Task: estimate the GGA-PBE result for cubic Hg1 Li1 Mg1 Pd1 (110) (space group F-43m, cubic) (4.6 Å thick).
Answer: density of states within about 0.2 eV of the Fermi level 0.318 states/eV per atom

Task: estimate the GGA-PBEsol result for C49 HfSi2 (space group Cmcm, orthorhombic).
Answer: density of states within about 0.2 eV of the Fermi level 0.242 states/eV per atom

Task: estimate the LDA result for the (010) surface of TaNb2CN2 (space group Immm) (8.8 Å film).
Answer: density of states within about 0.2 eV of the Fermi level 0.480 states/eV per atom

Task: estimate the GGA-PBE result for orthorhombic Mo1 N1 W1 (110) (space group Imma, orthorhombic) (4.5 Å thick).
Answer: density of states within about 0.2 eV of the Fermi level 0.930 states/eV per atom

Task: estimate the GGA-PBEsol result for monoclinic ordered Cs0.5Rb0.5 (010) (space group P21/m, monoclinic) (12.6 Å thick) (remark: doubtful: the k-mesh, or the interpolation on it, may be too coarse).
Answer: density of states within about 0.2 eV of the Fermi level 1.055 states/eV per atom

Q: What does r2SCAN+rVV10 give for tetragonal Al2 Ga1 P4 Sc1 (110) (space group P4/mmm, tetragonal) (7.7 Å thick) (remark: doubtful)?
A: The density of states within about 0.2 eV of the Fermi level is 0.230 states/eV per atom.

Q: What does GGA-PBE give for trigonal N2 Ru1 W1 (11-20) (space group P3m1, trigonal) (4.2 Å thick)?
A: The density of states within about 0.2 eV of the Fermi level is 0.451 states/eV per atom.

Q: What does GGA-PBE give for the (100) surface of monoclinic CoGe (space group C2/m) (17.4 Å film)?
A: The density of states within about 0.2 eV of the Fermi level is 0.698 states/eV per atom.